With r2SCAN, we obtain for Sr2CaV2O8 (space group Cm) a mixing enthalpy with respect to C2/m Ca3V2O8 and C2/m Sr3V2O8 of 6.194 meV atom⁻¹.

Calculations on monoclinic V2Ca2SrO8 (space group C2/m) with PBEsol (remark: doubtful: the cell and its end members may not have kept one structure) yield a mixing enthalpy with respect to C2/m Ca3V2O8 and C2/m Sr3V2O8 of -0.912 meV atom⁻¹.